Simulation summary

Within r²SCAN, MgCrTeO6 (P-31c) is found to have a resistivity–mean free path product along the worst axis of 60.0 ×10⁻¹⁶ Ω m² and a degree of transport spin polarisation of 100 %.